Formula	Symmetry	Functional	Largest atomic magnetic moment [μ_B]	J$_{s}$ [T]	Magnitude of the spin polarisation P at the Fermi energy [%]	min(E$_{non}$-FM) − E$_{FM}$ [meV per magnetic atom]
PbYBa	Pnma	DFT (PBE)	0.30	0.10	77	21
Sn$_{2}$CdNp	P4/mmm	DFT (r2SCAN)	3.83	0.00	0.0	-85.2